Crystal & System & Method & Remark & Shortest bond length Hf-O [Å] & Longest bond length Hf-O [Å] & Bond length Hf-F (to the adsorbate) [Å] \\
\hline
hydroxylated monoclinic HfO2(-111), with 2.3 terminal OH and 2.3 bridging OH per nm² & surface Hf atom (bonded to 5 O, and to F of the adsorbate; 2.0 Å below the adsorbate-free surface's top heavy atom) beside reacted NF3 (split into FN (on O) and 2 × F (on Hf)), coverage 0.76 per nm² & r2SCAN+rVV10 & other products may be lower & 1.95 & 2.24 & 2.19 \\